Calculated properties

- KLaO2 in R-3m: HSE06 calculated band gap 5.2 eV
- NaSnTe in P-3m1: r²SCAN+rVV10 calculated band gap 0.0 eV